Simulation summary

AlTa4C3 (#194), dilute Zr impurity
functional: r2SCAN
solution energy of Zr: -1.88 eV
dissolution energy of zirconium at saturation: -0.05 eV
misfit volume of Zr: 2.4 Å³

InPdEr (#189)
functional: r2SCAN+rVV10
remark: 4f moments left out
net magnetization: 0.00 μB/atom

Ga4HgAs4S(11-20) surface (#160)
functional: r2SCAN
γ_surf: 0.59 J m-2

Sc2Ge2O7 (Fd-3m), (111) surface
functional: r2SCAN
remark: may be polar
γ_surf: 1.94 J m-2

MoLuO4 (#15)
functional: r2SCAN+U
largest atomic magnetic moment: 0.49 μB
μ_0M: 0.00 T
energy of the lowest non-ferromagnetic order relative to the ferromagnetic state: -3 meV per magnetic atom

Nb6C5(310) surface (#47)
functional: r2SCAN
γ_surf: 1.88 J m-2

AlCu3Pt4 (#139)
functional: r2SCAN
net magnetization: 0.00 μB/atom

SnGa24Ge5O48(101) surface (#10)
functional: r2SCAN
ionization potential (IP): 8.15 eV

Zr4Mo7O32S (#1)
functional: r2SCANh
theoretical band gap E_g: 4.10 eV

Ni2CaSi2 (#139)
functional: r2SCAN
mean energy for a set of vacant lattice sites: 1.87 eV

Ti2Si3 (#69)
functional: r2SCAN
mean energy for a set of vacant lattice sites: 1.38 eV

RuO4 (P-43n), (210) surface
functional: r2SCAN
γ_surf: 0.07 J m-2